crystal, symmetry, theory, nearest neighbours (Cs–O) [Å], nearest neighbours (Cs–Br) [Å]
tetragonal Br4Cs10O3, I4/mmm, r²SCAN+rVV10, 2.67, 3.73